First-principles data

Crystal	Symmetry	System	Theory	Remark	Result
HfZrCTe	P-3m1	substitutional Ta impurity at the Hf site, 1 in 8	PET-MAD-S 1.6 (machine-learned potential)	-	substitutional energy 1.16 eV
Ti<sub>2</sub>InAl	P4/mmm	-	vdW-DF2	-	atomic volume 18.6 A^3/atom
Mg2Pb2SnS5	R3m	(11-20) surface, 7.9 Å film	HSE06 hybrid DFT	doubtful: the cells may differ in a second way, such as a distortion that only some of them made, so their differences needn't come from the stated change	ionization potential 5.38 eV
Pd3Se8	R-3	-	r2SCAN+rVV10	-	DOS within ~0.4 eV of E<sub>F</sub> 0.552 states/eV per atom
Zr7In	Fm-3m	neutral Zr vacancy (next to 12 Zr), 32-atom cell	r2SCAN meta-GGA	-	average displacement of first-nearest-neighbor atoms away from the defect site 0.028 angstrom; max. displacement of host atoms 0.028 angstrom
SrYGa	P4/nmm	neutral Y-on-Sr antisite defect, 24-atom cell, from the pure elements	MACE-MPA-0 (machine-learned potential)	-	E<sub>form</sub> 0.30 eV
Ca2VIr3	P63/mmc	neutral V vacancy, 36-atom cell, from the pure elements	r2SCAN+SOC	doubtful: it includes the strain energy of another functional's geometry	E<sub>form</sub> 2.72 eV
HfZr<sub>3</sub>Sb<sub>2</sub>P<sub>2</sub>	P3m1	substitutional S impurity at the P site (next to 3 Hf and 3 Zr), 1 in 8	r2SCAN+SOC	-	DOS within ~0.4 eV of E<sub>F</sub> 0.267 states/eV per atom
Pb<sub>6</sub>SnSe<sub>2</sub>Te<sub>5</sub>	I4mm	-	HSE06 hybrid DFT	doubtful: it includes the strain energy of another functional's geometry	E<sub>f</sub> -0.46 eV per atom
BaAg2InSn	Imm2	-	PET-MAD-S 1.6 (machine-learned potential)	without LO-TO splitting	highest phonon wavenumber at q = 0 (without LO–TO splitting) 152 cm⁻¹
ScTiSi(001) surface	P4/nmm	7.2 Å film	WC	-	DOS within ~0.2 eV of E<sub>F</sub> 0.811 states/eV per atom
Mg5PdCu4	P4/mmm	(110) surface, 8.8 Å film	HSE06 hybrid DFT	-	DOS within ~0.2 eV of E<sub>F</sub> 0.326 states/eV per atom
Zn<sub>17</sub>BS<sub>18</sub>	R3m	-	DFT (PBEsol)	doubtful: the moment doesn't fit the electron count, so bands are partly filled on this k-mesh	maximum local spin moment 0.073 μ_B
Ta<sub>2</sub>WAu	Ama2	-	r2SCAN+SOC	-	DOS within ~0.4 eV of E<sub>F</sub> 0.979 states/eV per atom
α-PbCl2-type MnF<sub>2</sub>(001) surface	-	13.7 Å film	HSE06 hybrid DFT	not the ground state	ionization potential 7.49 eV
CaCu<sub>2</sub>S<sub>2</sub>(11-20) surface	P-3m1	11.5 Å film	HSE06 hybrid DFT	-	ionization potential 4.63 eV